DFT-HSE06 predicts that F1 Na3 Te1 (Pm3̄m, cubic) has a theoretical minimum direct energy gap of 3.58 eV.
r2SCAN with independent particles and HSE06's gap, where absorption reaches 1 per μm gives CaSnO3 (Pnma) (remark: by direct transitions alone, 0.23 eV above the indirect gap) an absorption onset (α = 1 μm⁻¹) of 4.46 eV.
DFT-r2SCAN gives Lu1 Sn1 Zn1 (P6₃/mmc, hexagonal) a theoretical bandgap of 0.00 eV.
DFT-r2SCAN predicts that Ge1 O6 Si2 (C2/c, monoclinic) has a ρ_calc of 2.87 g/cm^3, a decomposition energy ΔE_d (compound minus competing phases) of 48 meV per atom and a cohesive energy E_c of 5.90 eV/atom.
r2SCAN+U predicts that MgCoSiO4 (Pnma) has a theoretical minimum direct energy gap of 3.38 eV.
DFT-PBEsol gives Pa1 Pb3 (Pm3̄m, cubic) a B_0 of 76 GPa.
DFT-r2SCAN gives Ga4 Hg1 Sb4 Te1 (R3m, rhombohedral) a B_0 of 50 GPa.
r2SCAN, from the Fermi surface gives Nb3Se2 (I4/mmm) a ⟨ω_p⟩ of 4.14 eV.
r2SCAN+rVV10 predicts that Mg3TeSe2 (Cmc21) has a volume per atom of 28.3 Å3/atom.
DFT-HSE06 predicts that Mg1 O6 Ru2 (P4₂/mnm, tetragonal) has a maximum phonon frequency ω_max at Γ (HSE06, no NAC) of 826 cm^-1, a band strength A of the most intense infrared absorption with the HSE06 hybrid functional of 6476 km/mol per formula unit, a HSE06 total integrated infrared absorption intensity per unit volume of 194.35 km/mol per Å³ and a HSE06-calculated ratio of the strongest infrared line's strength to the summed strength of all lines of 35 %.
DFT-PBEsol predicts that In1 La2 N1 (150) (Cmcm, orthorhombic) has a work function of 2.87 eV.
DFT-r2SCAN predicts that ScPt6Sn (P4/mmm) has a B_0 of 219 GPa.
r2SCAN's bands fitted to HSE06's (with spin-orbit coupling) predicts that Ge1 Se3 Tl2 (P1̄, triclinic) has an E_g used (HSE06+SOC) of 1.54 eV.
r2SCAN, from the optical spectrum gives Cu1 Mg3 Sc4 (P4/mmm, tetragonal) a plasma frequency of the Drude term of 3.67 eV.
r2SCAN+U gives Ga1 Mo1 O4 (I4₁md, tetragonal) a B_0 of 221 GPa.
fully quasi-harmonic phonons in HSE06 (with r2SCAN's k-mesh correction) predicts that C2 Hf1 Zr2 (C2/m, monoclinic) has an average linear thermal expansion coefficient at 300 K (HSE06, full QHA) of 5.2 ×10⁻⁶ K⁻¹.